Relaxed structures from a DFT study of an O vacancy near the interface of SiO2 on relaxed Si0.25Ge0.75(001)

They can include metastable forms and reference structures, such as a clean host or a free molecule. Learned potentials proposed many of the starting structures, and made any amorphous part.

A periodic cell (Ge70H4O71Si66, charge -1, net moment 1 μB), relaxed in r2SCAN:
211
Lattice="11.2212 0 0 0 11.2212 0 0.0683 0.5976 30.4881" pbc="T T T"
O 10.593 5.544 0.046
O 11.072 0.346 0.231
O 3.603 11.162 0.333
Ge 1.676 7.431 0.435
O 5.388 9.321 0.436
Ge 6.7 1.2 0.477
Si 0.955 1.554 0.505
Si 4.828 4.846 0.726
Si 6.71 6.405 0.689
Si 10.073 10.385 0.77
Si 9.655 4.508 0.884
Si 2.732 0.484 1.645
Si 5.917 8.389 1.686
Ge 2.925 5.847 1.846
Ge 5.697 2.96 1.915
Ge 0.117 8.684 1.907
Ge 8.359 0.2 2.002
Ge 11.123 3.039 1.996
Ge 8.333 5.787 2.296
Ge 4.142 1.634 3.245
Ge 1.6 10.111 3.216
Ge 1.472 4.424 3.283
Ge 4.321 7.301 3.251
Ge 7.053 9.842 3.296
Ge 9.761 1.622 3.442
Ge 9.879 7.316 3.387
Ge 7.037 4.223 3.566
Ge 5.576 0.122 4.627
Ge 0.054 0.162 4.701
Si 2.837 3.032 4.71
Ge 0.041 5.806 4.728
Si 2.929 8.689 4.676
Ge 5.582 5.775 4.764
Si 8.486 8.644 4.796
Si 8.48 2.963 4.935
Ge 7.012 1.513 6.13
Ge 1.448 1.622 6.098
Si 4.184 4.386 6.136
Ge 7.074 7.195 6.119
Ge 1.488 7.263 6.059
Si 4.243 10.007 6.12
Si 9.866 10.012 6.136
Si 9.88 4.404 6.172
Ge 2.854 0.18 7.518
Ge 8.47 0.155 7.539
Ge 0.043 3.01 7.543
Ge 5.604 2.982 7.515
Ge 2.831 5.811 7.513
Ge 0.038 8.617 7.522
Ge 5.642 8.625 7.505
Ge 8.471 5.783 7.553
Ge 4.231 7.222 8.947
Ge 4.215 1.603 8.986
Ge 9.844 1.599 8.965
Ge 1.454 4.395 8.975
Ge 7.056 4.353 8.962
Ge 9.841 7.22 8.983
Ge 1.459 9.992 8.976
Ge 7.062 9.982 8.97
Si 2.853 3.022 10.379
Si 8.473 2.989 10.364
Ge 5.613 5.772 10.356
Ge 11.223 5.763 10.387
Si 2.861 8.606 10.372
Si 8.439 8.612 10.373
Ge 0.028 11.396 10.39
Ge 5.642 11.397 10.388
Ge 1.457 7.179 11.748
Si 4.235 9.983 11.745
Si 9.818 9.978 11.727
Ge 1.465 1.63 11.778
Ge 7.084 1.619 11.78
Si 4.22 4.384 11.759
Si 9.819 4.352 11.762
Ge 7.032 7.2 11.753
Ge 8.421 5.74 13.139
Ge 11.178 8.556 13.088
Ge 2.905 11.409 13.139
Ge 11.24 3.027 13.203
Ge 5.66 3.074 13.162
Ge 2.83 5.733 13.198
Ge 5.585 8.588 13.179
Ge 8.489 11.382 13.172
Ge 1.389 9.973 14.421
Ge 4.336 1.625 14.58
Ge 9.844 1.616 14.633
Ge 9.828 7.101 14.564
Ge 4.14 7.202 14.641
Ge 7.086 9.936 14.574
Ge 1.445 4.357 14.724
Ge 6.999 4.475 14.696
Si 8.496 8.533 15.941
Si 2.651 8.603 15.929
Si 8.423 3.027 15.994
Ge 0.074 11.352 15.966
Ge 5.758 11.385 15.996
Si 2.88 2.889 16.051
Ge 11.233 5.828 16.147
Ge 5.564 5.93 16.154
Ge 3.77 10.382 17.029
Si 2.037 0.872 17.129
Si 10.297 9.508 17.118
Si 7.214 1.556 17.349
Si 0.822 7.839 17.28
Si 4.264 4.304 17.395
Ge 9.897 4.209 17.504
Si 7.051 7.398 17.457
H 10.912 3.165 18.001
O 8.415 0.909 18.309
O 7.746 6.291 18.424
Si 5.545 2.671 18.546
O 3.326 5.092 18.546
O 6.476 8.536 18.518
H 3.975 10.032 18.503
O 9.853 9.917 18.662
O 1.859 0.82 18.795
O 1.012 7.708 18.939
O 4.376 1.597 18.996
Si 8.874 5.496 19.26
Si 8.984 11.07 19.388
Si 2.938 1.581 19.732
O 0.906 5.21 19.666
Si 2.401 4.628 19.792
O 9.948 6.585 19.834
O 2.31 3.045 19.892
O 6.195 3.194 19.942
Si 0.332 6.689 19.999
Si 6.636 9.15 20.008
O 7.676 10.386 20.073
O 9.96 0.589 20.474
O 8.13 4.833 20.557
O 5.182 9.646 20.565
Si 6.687 4.263 21.027
O 5.563 5.423 21.13
O 7.158 8.02 21.071
O 3.18 0.967 21.195
O 2.966 5.131 21.211
O 0.697 7.111 21.517
O 3.962 7.49 21.488
Si 4.205 5.931 21.829
Si 4.426 8.992 21.852
Si 10.542 11.429 21.943
O 10.071 9.897 22.151
O 0.93 11.449 22.206
O 3.141 9.848 22.312
O 6.813 3.48 22.427
Si 2.539 11.36 22.412
Si 6.955 8.006 22.681
O 9.845 1.183 23.023
O 5.58 8.831 23.011
Si 0.525 6.843 23.096
O 6.88 6.486 23.222
O 11.03 5.429 23.41
O 4.175 5.657 23.432
O 8.184 8.664 23.456
Si 9.714 9.116 23.509
O 10.777 7.95 23.74
O 3.031 0.728 23.839
O 1.932 6.908 23.874
Si 6.535 3.049 23.953
O 5.113 2.312 24.144
Si 9.256 1.919 24.331
O 9.722 3.442 24.275
O 7.641 1.937 24.358
Si 3.181 6.199 24.602
Si 10.12 4.937 24.653
Si 7.203 5.92 24.711
O 6.623 4.409 24.849
O 9.804 10.087 24.758
Si 4.017 1.419 24.927
O 8.809 5.862 24.873
O 3.949 7.32 25.475
O 2.712 4.987 25.561
O 9.781 1.234 25.704
O 3.12 2.413 25.831
O 6.556 6.975 25.768
O 4.724 11.564 25.929
O 10.968 4.947 26.022
Si 10.268 10.944 26.003
O 0.659 10.89 26.163
Si 5.201 7.567 26.47
Si 3.175 3.829 26.597
O 5.227 9.142 26.855
O 4.669 4.163 27.108
Si 4.521 10.569 27.209
O 9.601 10.293 27.326
O 2.922 10.394 27.418
Si 10.759 5 27.618
Si 1.454 11.02 27.575
O 5.014 6.699 27.824
O 2.288 3.754 27.941
O 9.255 5.524 27.935
O 1.414 1.345 27.997
Si 5.258 5.147 28.241
O 0.602 6.078 28.214
O 10.999 3.527 28.279
O 6.821 4.748 28.331
O 5.106 11.172 28.608
Si 1.196 2.797 28.683
Si 10.286 9.716 28.673
O 0.632 10.169 28.678
O 10.328 8.114 28.805
Si 8.094 5.422 29.055
Si 0.195 7.069 29.445
H 7.459 2.334 29.716
O 4.538 4.945 29.67
O 7.566 6.84 29.69
O 9.464 10.34 29.907
Si 5.147 11.36 30.247
O 8.669 4.481 30.258
H 2.754 9.037 30.373

A periodic cell (Ge70H4O71Si66, charge -2), relaxed in r2SCAN:
211
Lattice="11.2212 0 0 0 11.2212 0 0.0683 0.5976 30.4881" pbc="T T T"
O 10.589 5.535 0.028
O 11.044 0.352 0.206
O 3.596 11.157 0.312
Ge 1.672 7.428 0.442
O 5.384 9.315 0.434
Ge 6.695 1.194 0.48
Si 0.942 1.543 0.498
Si 4.833 4.849 0.729
Si 6.71 6.406 0.667
Si 10.063 10.383 0.771
Si 9.654 4.503 0.878
Si 2.721 0.48 1.624
Si 5.919 8.378 1.681
Ge 2.924 5.839 1.842
Ge 5.684 2.955 1.907
Ge 0.112 8.689 1.906
Ge 8.351 0.193 2.004
Ge 11.118 3.032 1.99
Ge 8.325 5.782 2.282
Ge 4.123 1.629 3.229
Ge 4.318 7.297 3.245
Ge 1.601 10.115 3.211
Ge 1.464 4.42 3.278
Ge 7.04 9.835 3.294
Ge 9.755 1.62 3.441
Ge 9.87 7.314 3.379
Ge 7.028 4.216 3.556
Ge 5.569 0.128 4.615
Ge 0.047 0.158 4.696
Si 2.828 3.027 4.701
Ge 0.037 5.805 4.719
Si 2.927 8.689 4.671
Ge 5.576 5.772 4.755
Si 8.475 8.64 4.791
Si 8.475 2.964 4.932
Ge 7.006 1.51 6.126
Ge 1.441 1.619 6.095
Si 4.178 4.382 6.126
Ge 7.067 7.191 6.116
Ge 1.482 7.264 6.05
Si 4.243 10.008 6.112
Si 9.856 10.008 6.128
Si 9.879 4.401 6.167
Ge 2.851 0.177 7.514
Ge 8.469 0.157 7.528
Ge 0.039 3.011 7.539
Ge 5.598 2.982 7.51
Ge 2.83 5.812 7.497
Ge 8.468 5.78 7.549
Ge 0.031 8.615 7.517
Ge 5.64 8.625 7.493
Ge 4.229 7.221 8.938
Ge 4.209 1.603 8.986
Ge 9.839 1.597 8.959
Ge 1.454 4.399 8.967
Ge 7.051 4.352 8.959
Ge 9.835 7.22 8.982
Ge 1.454 9.989 8.973
Ge 7.06 9.984 8.961
Si 2.85 3.024 10.378
Si 8.47 2.987 10.359
Ge 5.609 5.771 10.352
Ge 11.222 5.765 10.383
Si 2.86 8.605 10.367
Si 8.434 8.616 10.37
Ge 0.028 11.397 10.386
Ge 5.64 11.398 10.385
Ge 1.456 7.182 11.746
Ge 7.029 7.201 11.748
Si 4.229 9.985 11.74
Si 9.82 9.977 11.724
Ge 1.461 1.631 11.774
Ge 7.078 1.622 11.78
Si 4.221 4.381 11.761
Si 9.814 4.357 11.755
Ge 8.418 5.742 13.139
Ge 11.176 8.555 13.091
Ge 2.906 11.416 13.128
Ge 11.238 3.032 13.196
Ge 5.661 3.078 13.169
Ge 2.832 5.735 13.196
Ge 5.585 8.591 13.174
Ge 8.491 11.385 13.167
Ge 1.389 9.979 14.416
Ge 4.335 1.622 14.584
Ge 9.845 1.621 14.631
Ge 9.827 7.1 14.572
Ge 4.139 7.207 14.639
Ge 7.089 9.938 14.572
Ge 1.447 4.358 14.719
Ge 6.998 4.479 14.708
Si 8.5 8.535 15.94
Si 2.646 8.605 15.926
Si 2.884 2.895 16.049
Si 8.421 3.028 15.994
Ge 0.074 11.356 15.966
Ge 5.766 11.387 15.999
Ge 11.235 5.829 16.147
Ge 5.565 5.937 16.155
Ge 3.771 10.385 17.025
Si 2.039 0.878 17.125
Si 10.3 9.508 17.115
Si 0.82 7.84 17.276
Si 7.221 1.552 17.352
Si 4.264 4.309 17.392
Ge 9.899 4.207 17.503
Si 7.05 7.41 17.455
H 10.902 3.165 18.029
O 8.429 0.93 18.329
O 7.743 6.304 18.431
Si 5.55 2.676 18.53
O 6.484 8.549 18.526
H 3.968 10.036 18.502
O 3.328 5.099 18.553
O 9.859 9.92 18.664
O 1.861 0.831 18.796
O 1.017 7.711 18.941
O 4.383 1.603 18.996
Si 8.876 5.501 19.252
Si 8.997 11.077 19.389
Si 2.945 1.587 19.729
O 0.906 5.211 19.677
Si 2.404 4.634 19.795
O 9.949 6.588 19.837
O 2.319 3.05 19.913
O 6.199 3.2 19.931
Si 0.333 6.694 19.995
Si 6.65 9.161 20.011
O 7.692 10.394 20.086
O 9.978 0.589 20.48
O 8.135 4.84 20.556
O 5.197 9.657 20.576
Si 6.692 4.263 21.016
O 5.567 5.423 21.129
O 7.166 8.026 21.075
O 3.187 0.964 21.192
O 2.965 5.144 21.216
O 0.696 7.122 21.515
O 3.978 7.496 21.496
Si 4.212 5.933 21.829
Si 4.442 8.998 21.858
Si 10.555 11.426 21.946
O 10.08 9.896 22.159
O 0.941 11.443 22.212
O 3.155 9.849 22.321
O 6.816 3.479 22.418
Si 2.551 11.36 22.41
Si 6.964 8.005 22.682
O 9.862 1.183 23.029
O 5.594 8.835 23.02
Si 0.529 6.845 23.092
O 6.883 6.484 23.218
O 11.028 5.433 23.4
O 4.184 5.653 23.432
O 8.197 8.651 23.46
Si 9.723 9.114 23.515
O 3.038 0.732 23.837
O 10.793 7.954 23.751
Si 6.542 3.047 23.943
O 1.938 6.9 23.868
O 5.123 2.309 24.14
O 7.649 1.936 24.348
Si 9.264 1.92 24.331
O 9.729 3.443 24.276
Si 10.125 4.94 24.648
Si 3.187 6.194 24.6
Si 7.207 5.918 24.707
O 6.631 4.405 24.842
O 9.799 10.089 24.762
Si 4.026 1.419 24.926
O 8.813 5.862 24.867
O 3.951 7.317 25.471
O 2.715 4.983 25.558
O 9.782 1.235 25.706
O 3.13 2.414 25.829
O 6.558 6.972 25.763
O 4.731 11.562 25.926
O 10.979 4.955 26.012
Si 10.268 10.944 26.007
O 0.66 10.887 26.159
Si 5.204 7.564 26.466
Si 3.181 3.829 26.598
O 5.23 9.14 26.844
O 4.674 4.167 27.104
Si 4.524 10.566 27.206
O 9.602 10.295 27.329
O 2.923 10.389 27.404
Si 10.767 4.999 27.61
Si 1.457 11.019 27.571
O 5.017 6.699 27.819
O 2.294 3.751 27.941
O 9.259 5.515 27.918
O 1.423 1.345 27.982
Si 5.265 5.147 28.243
O 0.61 6.075 28.207
O 11.005 3.521 28.258
O 6.827 4.747 28.316
O 5.109 11.165 28.603
Si 1.199 2.793 28.682
Si 10.289 9.711 28.676
O 0.634 10.172 28.674
O 10.338 8.109 28.786
Si 8.101 5.418 29.044
Si 0.202 7.066 29.442
H 7.454 2.321 29.715
O 4.544 4.946 29.668
O 7.578 6.839 29.668
O 9.46 10.323 29.908
O 8.674 4.473 30.243
Si 5.148 11.355 30.247
H 2.751 9.025 30.364

A periodic cell (Ge70H4O71Si66), relaxed in r2SCAN:
211
Lattice="11.2212 0 0 0 11.2212 0 0.0683 0.5976 30.4881" pbc="T T T"
O 10.604 5.553 0.05
O 11.101 0.343 0.248
O 3.607 11.171 0.341
Ge 1.679 7.44 0.418
O 5.39 9.334 0.43
Ge 6.704 1.21 0.462
Si 0.966 1.569 0.5
Si 4.828 4.854 0.716
Si 6.711 6.415 0.69
Si 10.082 10.391 0.762
Si 9.658 4.518 0.875
Si 2.742 0.491 1.653
Si 5.91 8.404 1.679
Ge 2.926 5.859 1.835
Ge 5.708 2.97 1.908
Ge 0.12 8.682 1.898
Ge 8.364 0.213 1.987
Ge 11.125 3.05 1.99
Ge 8.34 5.796 2.292
Ge 4.161 1.642 3.249
Ge 4.319 7.309 3.244
Ge 1.596 10.111 3.211
Ge 1.477 4.434 3.274
Ge 7.063 9.856 3.285
Ge 9.764 1.63 3.431
Ge 9.886 7.32 3.38
Ge 7.043 4.236 3.559
Ge 5.579 0.118 4.627
Ge 0.053 0.168 4.691
Si 2.84 3.038 4.707
Ge 0.043 5.811 4.724
Si 2.925 8.692 4.669
Ge 5.581 5.781 4.755
Si 8.492 8.649 4.788
Si 8.482 2.969 4.924
Ge 7.015 1.521 6.12
Ge 1.448 1.626 6.089
Si 4.186 4.392 6.131
Ge 7.075 7.201 6.108
Ge 1.489 7.267 6.057
Si 4.237 10.009 6.114
Si 9.87 10.016 6.13
Si 9.878 4.411 6.164
Ge 2.851 0.187 7.509
Ge 8.464 0.153 7.536
Ge 0.04 3.01 7.535
Ge 5.605 2.985 7.505
Ge 2.827 5.809 7.515
Ge 8.468 5.789 7.542
Ge 0.038 8.62 7.516
Ge 5.637 8.623 7.503
Ge 4.226 7.222 8.943
Ge 4.215 1.605 8.974
Ge 9.842 1.602 8.957
Ge 1.446 4.392 8.969
Ge 7.055 4.357 8.951
Ge 9.84 7.221 8.971
Ge 1.458 9.997 8.965
Ge 7.056 9.98 8.966
Ge 5.609 5.773 10.347
Si 2.849 3.019 10.367
Si 8.468 2.99 10.355
Ge 11.216 5.76 10.377
Si 2.854 8.606 10.364
Si 8.435 8.608 10.363
Ge 5.636 11.396 10.378
Ge 11.241 11.393 10.383
Si 4.211 4.388 11.746
Ge 1.448 7.176 11.739
Ge 7.027 7.199 11.745
Si 4.233 9.98 11.737
Si 9.804 9.979 11.718
Ge 1.46 1.63 11.768
Ge 7.081 1.617 11.767
Si 9.817 4.346 11.756
Ge 5.649 3.069 13.142
Ge 8.415 5.737 13.126
Ge 11.17 8.556 13.075
Ge 2.893 11.399 13.135
Ge 11.235 3.02 13.198
Ge 2.82 5.731 13.19
Ge 5.579 8.584 13.173
Ge 8.478 11.379 13.166
Ge 1.378 9.967 14.412
Ge 9.819 7.1 14.546
Ge 4.327 1.623 14.562
Ge 9.835 1.61 14.624
Ge 4.132 7.197 14.631
Ge 7.075 9.934 14.565
Ge 1.435 4.356 14.716
Ge 6.992 4.471 14.671
Si 8.484 8.532 15.929
Si 2.646 8.6 15.918
Si 2.869 2.883 16.038
Si 8.417 3.026 15.98
Ge 0.066 11.35 15.954
Ge 5.742 11.382 15.982
Ge 11.222 5.824 16.134
Ge 5.557 5.922 16.142
Ge 3.76 10.378 17.021
Si 2.027 0.867 17.12
Si 10.286 9.51 17.109
Si 7.201 1.557 17.336
Si 0.816 7.836 17.27
Si 4.259 4.296 17.385
Si 7.044 7.387 17.447
Ge 9.887 4.208 17.494
H 10.912 3.161 17.96
O 8.398 0.889 18.277
O 7.745 6.279 18.403
O 3.317 5.083 18.524
O 6.459 8.522 18.498
H 3.972 10.025 18.491
Si 5.535 2.664 18.551
O 9.841 9.912 18.649
O 1.848 0.812 18.781
O 0.998 7.702 18.923
O 4.363 1.589 18.979
Si 8.867 5.49 19.255
Si 8.965 11.063 19.375
O 0.899 5.207 19.642
Si 2.925 1.575 19.723
Si 2.393 4.624 19.777
O 9.941 6.58 19.819
O 2.299 3.041 19.865
O 6.179 3.187 19.944
Si 0.325 6.683 19.991
Si 6.616 9.14 19.992
O 7.653 10.379 20.046
O 9.938 0.589 20.457
O 8.118 4.826 20.542
O 5.16 9.635 20.541
Si 6.675 4.262 21.026
O 5.553 5.424 21.116
O 7.143 8.015 21.055
O 3.168 0.968 21.185
O 2.961 5.124 21.192
O 0.694 7.102 21.504
O 3.945 7.488 21.476
Si 4.194 5.93 21.819
Si 4.408 8.991 21.838
Si 10.526 11.434 21.93
O 10.06 9.9 22.135
O 0.915 11.459 22.188
O 3.124 9.85 22.296
O 6.806 3.485 22.425
Si 2.524 11.362 22.403
Si 6.942 8.008 22.668
O 9.825 1.186 23.009
O 5.566 8.835 22.991
Si 0.517 6.841 23.087
O 6.868 6.49 23.213
O 11.024 5.427 23.402
O 4.162 5.654 23.419
O 8.172 8.671 23.437
Si 9.704 9.117 23.493
O 10.766 7.949 23.718
O 3.018 0.73 23.828
O 1.923 6.909 23.865
Si 6.523 3.053 23.951
O 5.1 2.318 24.135
Si 9.243 1.921 24.322
O 9.716 3.441 24.269
O 7.629 1.942 24.355
Si 10.111 4.937 24.644
Si 3.175 6.202 24.593
Si 7.195 5.925 24.703
O 9.802 10.083 24.745
O 6.61 4.415 24.845
Si 4.005 1.421 24.917
O 8.801 5.862 24.863
O 3.945 7.324 25.46
O 2.709 4.992 25.556
O 9.771 1.232 25.692
O 3.109 2.413 25.826
O 6.551 6.981 25.763
O 4.714 11.567 25.919
O 10.957 4.95 26.016
Si 10.261 10.944 25.99
O 0.653 10.894 26.156
Si 5.194 7.572 26.459
Si 3.17 3.831 26.588
O 5.218 9.146 26.852
O 4.664 4.159 27.107
Si 4.514 10.575 27.198
O 9.595 10.292 27.316
O 2.916 10.405 27.42
Si 10.752 5.01 27.61
Si 1.446 11.026 27.567
O 5.004 6.702 27.814
O 2.282 3.759 27.934
O 9.251 5.539 27.936
O 1.396 1.349 27.997
Si 5.252 5.152 28.231
O 0.596 6.089 28.206
O 10.992 3.54 28.285
O 6.815 4.758 28.332
O 5.1 11.182 28.601
Si 1.189 2.805 28.672
Si 10.28 9.723 28.663
O 0.628 10.17 28.672
O 10.316 8.123 28.816
Si 8.088 5.434 29.05
Si 0.19 7.077 29.436
H 7.466 2.352 29.708
O 4.535 4.952 29.666
O 7.561 6.851 29.694
O 9.466 10.361 29.9
Si 5.145 11.371 30.234
O 8.666 4.495 30.256
H 2.758 9.053 30.373

A periodic cell (Ge70H4O71Si66, charge +1, net moment 1 μB), relaxed in r2SCAN:
211
Lattice="11.2212 0 0 0 11.2212 0 0.0683 0.5976 30.4881" pbc="T T T"
O 10.623 5.557 0.055
O 11.112 0.344 0.26
O 3.622 11.169 0.346
Ge 1.69 7.442 0.401
O 5.405 9.332 0.426
Ge 6.715 1.206 0.453
Si 0.979 1.572 0.491
Si 4.838 4.852 0.71
Si 6.727 6.411 0.686
Si 10.092 10.391 0.756
Si 9.674 4.518 0.865
Si 2.755 0.491 1.651
Si 5.923 8.405 1.675
Ge 2.933 5.861 1.829
Ge 5.72 2.967 1.906
Ge 0.133 8.677 1.895
Ge 8.373 0.217 1.987
Ge 11.138 3.05 1.989
Ge 8.356 5.794 2.289
Ge 4.172 1.645 3.245
Ge 4.323 7.311 3.235
Ge 1.603 10.111 3.203
Ge 1.487 4.436 3.266
Ge 7.077 9.857 3.28
Ge 9.772 1.635 3.423
Ge 9.896 7.32 3.372
Ge 7.054 4.236 3.549
Ge 5.591 0.121 4.631
Ge 0.067 0.17 4.693
Si 2.852 3.041 4.709
Ge 0.055 5.812 4.728
Si 2.933 8.693 4.673
Ge 5.591 5.79 4.753
Si 8.501 8.649 4.792
Si 8.49 2.969 4.929
Ge 7.024 1.521 6.119
Ge 1.46 1.628 6.085
Si 4.2 4.396 6.124
Ge 7.086 7.202 6.107
Ge 1.499 7.268 6.054
Si 4.247 10.011 6.109
Si 9.882 10.018 6.123
Si 9.888 4.412 6.159
Ge 2.863 0.188 7.518
Ge 8.476 0.152 7.546
Ge 0.052 3.01 7.543
Ge 5.614 2.989 7.516
Ge 2.841 5.811 7.525
Ge 0.05 8.623 7.526
Ge 5.647 8.624 7.512
Ge 8.477 5.79 7.552
Ge 4.237 7.225 8.946
Ge 4.225 1.606 8.977
Ge 9.853 1.603 8.959
Ge 1.459 4.393 8.969
Ge 7.065 4.359 8.954
Ge 9.851 7.223 8.972
Ge 1.469 10 8.967
Ge 7.066 9.982 8.968
Si 2.858 3.02 10.382
Si 8.478 2.99 10.369
Ge 5.62 5.776 10.364
Ge 11.229 5.764 10.39
Si 2.864 8.607 10.379
Si 8.445 8.609 10.377
Ge 0.033 11.397 10.396
Ge 5.648 11.399 10.393
Ge 1.46 7.177 11.747
Si 4.244 9.981 11.744
Si 9.816 9.981 11.724
Ge 1.47 1.631 11.778
Ge 7.091 1.619 11.777
Si 9.829 4.349 11.762
Si 4.221 4.389 11.755
Ge 7.038 7.203 11.755
Ge 8.427 5.738 13.142
Ge 11.181 8.558 13.091
Ge 11.245 3.023 13.215
Ge 5.661 3.071 13.16
Ge 2.83 5.732 13.207
Ge 5.589 8.587 13.189
Ge 2.905 11.401 13.15
Ge 8.49 11.38 13.182
Ge 1.391 9.968 14.423
Ge 4.338 1.624 14.575
Ge 9.847 1.611 14.638
Ge 9.831 7.1 14.558
Ge 4.143 7.199 14.644
Ge 7.088 9.935 14.577
Ge 1.446 4.357 14.732
Ge 7.004 4.473 14.686
Si 8.494 8.532 15.94
Si 2.658 8.603 15.931
Si 8.43 3.03 15.996
Ge 0.079 11.348 15.966
Ge 5.753 11.382 15.995
Si 2.882 2.883 16.051
Ge 11.231 5.824 16.152
Ge 5.567 5.924 16.156
Ge 3.773 10.379 17.036
Si 2.04 0.867 17.132
Si 10.296 9.509 17.122
Si 7.212 1.559 17.348
Si 0.827 7.839 17.283
Si 4.268 4.299 17.4
Ge 9.899 4.208 17.515
Si 7.054 7.389 17.46
H 10.926 3.158 17.967
O 8.412 0.887 18.276
O 7.755 6.275 18.404
O 3.321 5.091 18.526
O 6.47 8.526 18.503
H 3.988 10.024 18.503
Si 5.545 2.666 18.566
O 9.847 9.912 18.655
O 1.859 0.811 18.788
O 1.011 7.708 18.93
O 4.371 1.592 18.986
Si 8.876 5.498 19.271
Si 8.974 11.066 19.384
O 0.905 5.215 19.644
Si 2.932 1.579 19.733
Si 2.398 4.629 19.782
O 9.95 6.592 19.82
O 2.303 3.045 19.854
O 6.202 3.189 19.949
Si 0.335 6.69 20.001
Si 6.623 9.144 20.001
O 7.657 10.386 20.047
O 9.948 0.592 20.459
O 5.166 9.637 20.543
O 8.129 4.834 20.556
Si 6.685 4.266 21.038
O 5.559 5.424 21.117
O 7.153 8.019 21.059
O 3.174 0.976 21.194
O 2.969 5.122 21.196
O 0.705 7.109 21.51
O 3.95 7.488 21.473
Si 4.201 5.932 21.821
Si 4.413 8.99 21.84
Si 10.532 11.434 21.934
O 10.062 9.9 22.134
O 0.921 11.457 22.191
O 3.13 9.851 22.296
O 6.812 3.486 22.432
Si 2.529 11.362 22.408
Si 6.949 8.009 22.674
O 9.829 1.186 23.009
O 5.57 8.831 22.993
Si 0.525 6.847 23.094
O 6.877 6.489 23.215
O 11.034 5.431 23.402
O 4.17 5.659 23.422
O 8.175 8.674 23.444
Si 9.708 9.12 23.495
O 10.77 7.952 23.723
O 3.023 0.729 23.833
O 1.931 6.916 23.872
Si 6.53 3.053 23.96
O 5.104 2.324 24.142
Si 9.248 1.923 24.321
O 9.713 3.446 24.258
O 7.633 1.939 24.362
Si 10.117 4.937 24.638
Si 3.182 6.205 24.595
Si 7.206 5.925 24.706
O 9.811 10.091 24.744
Si 4.011 1.422 24.918
O 6.622 4.416 24.852
O 8.812 5.867 24.867
O 3.954 7.324 25.468
O 2.717 4.992 25.556
O 9.786 1.241 25.692
O 3.113 2.409 25.832
O 6.562 6.98 25.767
O 4.72 11.566 25.919
O 10.965 4.937 26.012
Si 10.27 10.951 25.987
O 0.662 10.896 26.16
Si 5.206 7.572 26.46
Si 3.177 3.83 26.583
O 5.23 9.146 26.857
O 4.67 4.157 27.108
Si 4.522 10.572 27.194
O 9.602 10.299 27.314
O 2.926 10.4 27.428
Si 10.76 5.004 27.602
Si 1.456 11.021 27.568
O 5.017 6.704 27.82
O 2.289 3.762 27.933
O 9.261 5.538 27.936
O 1.408 1.343 28.01
Si 5.258 5.152 28.227
O 0.602 6.088 28.201
O 10.998 3.539 28.29
O 6.82 4.752 28.341
O 5.109 11.183 28.599
Si 1.198 2.805 28.663
Si 10.287 9.725 28.657
O 0.635 10.166 28.676
O 10.317 8.124 28.819
Si 8.096 5.432 29.044
Si 0.194 7.076 29.424
H 7.481 2.36 29.709
O 4.541 4.953 29.667
O 7.574 6.85 29.695
O 9.475 10.36 29.9
Si 5.155 11.367 30.225
O 8.676 4.496 30.256
H 2.775 9.057 30.375
